Task: estimate the PET-OMAD-S (machine-learned potential) result for IrCu₂Al₆ (P2/m, #10).
Answer: bulk modulus 111 GPa